Calculated properties

Within PBEsol on r²SCAN+rVV10 geometries, a free-standing (011) slab of polar orthorhombic (Pca21) ZrO2 with 6 cation layers (polar axis c, with 1 × (OH⁻ added on the positive face and H⁺ added on the negative face) per 38 Å² cell) (remark: not checked against measurements; the bare film is only metastable) is found to have an adsorption energy ΔE_ads of H2O on the bare slab, normalized per pair of surface charges added (negative if stabilizing) of -2.889 eV. a free-standing (011) film of 6 cation layers cut from polar orthorhombic (Pca21) Hf0.5Zr0.5O2 (polar axis c, Hf and Zr in alternate planes, with 1 × (F⁻ added on the positive face and O replaced by F on the negative face) per 37 Å² cell) was studied in r²SCAN on r²SCAN+rVV10 geometries (remark: not checked against measurements; the bare film is only metastable), where its ΔE per added surface charge pair vs. the bare slab (HF consumed, H2O released, ΔE < 0 is favorable) equals -4.176 eV.